First-principles data

crystal & system & theory & remark & mean ICOHP in the starting surface of the tungsten–tungsten back bonds that remain intact, surface W subsequently bonded to 2 added Br [eV] & post-modification mean ICOHP of surviving W-W back bonds at surface W bonded to 2 added Br [eV] \\
\hline
initially bare W(110), after adsorbing 14.2 Br per nm² & 0.85 nm² cell & r²SCAN+rVV10 & a rebuilt layer, which a real surface needn't reach; from a provisional projection & -2.60 & -2.48 \\